Computed values

orthorhombic CdSi in Pnma, orthorhombic, using the MgSi cell parameters | r²SCAN | nearest-neighbor distance averaged over all atoms: 2.473 Å | mean distance between the cadmium site and the 6 closest atoms: 2.873 Å
rhombohedral ordered AlAs0.5Sb0.5 in R3m, rhombohedral | LAK | formation enthalpy: -0.36 eV per atom